Calculations on La2GaAl2As (Imm2) (biaxial ε∥ = +0.8%, (001) plane) with DFT (PBE) yield a volume per atom of 24 Å³ per atom.
Calculations on Sn3Zn2O5 (I4/mmm) with MACE-MPA-0 (machine-learned potential) (remark: without LO-TO splitting) yield a top zone-centre optical mode of 529 cm^-1.